monoclinic HfO2(001) (aminated, bridging NH2: 3.8 nm⁻², bridging OH: 3.8 nm⁻²), reaction Ru(tmm)(CO)3 → Ru(tmm)(CO)2* + CO (Ru(tmm)(CO)3 = tricarbonyl(trimethylenemethane)ruthenium), 1.06 nm² of surface per supercell; r2SCAN+rVV10 (remark: not checked against measurements; the slab has a lower form); E(adsorbed products) − E(separated reactants) 0.44 eV; E(separated products) − E(separated reactants) 0.85 eV; overall reaction energy, separated reactants to separated products (annealed surface) 0.73 eV; desorption energy E_des of the gas-phase product 0.41 eV
clean W(110) surface, reaction C5H7N2* + H2O → IMe + OH* at a full inhibitor layer of 1,3-dimethylimidazol-2-ylidene (bound by IMe → C5H7N2* + ½ H2; 3.4 per nm²), 1.48 nm² of surface per supercell; RPBE//r2SCAN+rVV10 (remark: r2SCAN+rVV10 missed its lab check on layers' densities and losses); overall reaction energy, separated reactants to separated products (annealed surface) -1.06 eV
bare TiN(100), reaction [C4H9S]* + GaCl3 → Cl* + [C4H9S]GaCl2 at a full inhibitor layer of butanethiol (bound by BuSH → C4H9S* + ½ H2; 5.6 per nm²), less one molecule per cell,, 1.78 nm² cell; rev-vdW-DF2//r2SCAN+rVV10 (remark: not checked against measurements; the reference layer relaxed to a lower form); E(separated products) − E(separated reactants) -0.01 eV
amorphous SiO2 with 4.1×10¹⁴ OH/cm², reaction O-[C10H23Si]* + HfCp(NMe2)3 → O-Hf(C5H5)(NMe2)2* + [C10H23Si]NMe2 (HfCp(NMe2)3 = (cyclopentadienyl)tris(dimethylamido)hafnium) at a full inhibitor layer of (dimethylamino)dimethyl(octyl)silane (bound by SiMe2(nOct)(NMe2) + H* → SiC10H23* + C2H7N; 2.8 per nm²), 1.45 nm² of surface per supercell; ωB97M-V//r2SCAN+rVV10 (remark: not checked against measurements; a spectator ligand has slipped on or left its metal; one patch of a glass that a learned potential made; the slab has a lower form); E(adsorbed products) − E(separated reactants) 1.65 eV
clean Ru(0001) surface, reaction C2H5S* → C2H5* + S* at a full inhibitor layer of diethyl disulfide (bound by Et2S2 → 2 C2H5S*; 2.5 per nm²), 1.57 nm² of surface per supercell; r2SCAN+rVV10 (remark: this method missed its lab check on layers' densities and losses; the products may lie far above their lowest places); ΔEr (products adsorbed on the surface) 0.09 eV
bare Cu(111), reaction Mn(iPr-amd)2 → C16H33MnN4* + H* (by C-H scission; Mn(iPr-amd)2 = bis(N,N'-diisopropylacetamidinato)manganese), 1.48 nm² cell; r2SCAN+rVV10 (remark: not checked against measurements); energy change from isolated reactants to adsorbed products, surface annealed -1.88 eV